Computed values

DFT-PBEsol gives LaMgHfAs₃ (lanthanum magnesium hafnium arsenide) (P2₁/m, No. 11) an average nearest-neighbor distance at the 8-coordinate Mg site of 2.844 Å.
DFT-PBEsol predicts that Mg₂MnWO₆ (magnesium manganese tungsten oxide) (P2₁/c, No. 14) has an average nearest-neighbor distance at the 8-coordinate Mg site of 2.349 Å.